GGA-PBEsol predicts that substitutional O on the P site (OP) in hexagonal Pb3Zr5P in P63/mcm (1/4 substitution) has a density of states within about 0.4 eV of the Fermi energy of 0.545 states/eV per atom. DFT-LDA gives LiCoSO4F in P-1 a largest local spin magnetic moment μ_spin of 2.570 μ_B. HSE06+D3(BJ) predicts that the neutral Hf vacancy (VHf) (next to 3 Se and 3 Te) in monoclinic ordered HfSe1.25Te0.75 in Pm (relative to the pure elements, supercell of 24 atoms) (remark: doubtful: it includes the strain energy of another functional's geometry) has an E_form of 6.91 eV. GGA-PBEsol predicts that substitutional Cd on the Pb site (CdPb) (site 1 of 4) in monoclinic Sn3Pb4S6Se in Cm (1/12 substitution) has a substitution energy E_sub of 0.20 eV. r2SCAN+SOC predicts that a (1 1 0)-oriented surface of tetragonal SnTa8 in I4/mmm (13.9 Å thin film) has a density of states within about 0.2 eV of the Fermi energy of 1.054 states/eV per atom. r2SCAN meta-GGA predicts that tetragonal Ir4Mn in I4/m (remark: not the ground state) has a total magnetic moment per atom of 0.68 μB/atom. DFT-LDA predicts that a neutral Se vacancy (site 5 of 7) in Cd4Zn4Se7Te in Pm (32-atom cell) has a computed largest energy gap near the Fermi level of 0.960 eV and a computed energy separation between the highest filled and lowest empty states of 0.960 eV. r2SCAN+SOC gives substitutional Ca on the Mg site (CaMg) in tetragonal Sn2YMg in P4/mmm (1/8 substitution) a substitution energy E_sub of -0.50 eV.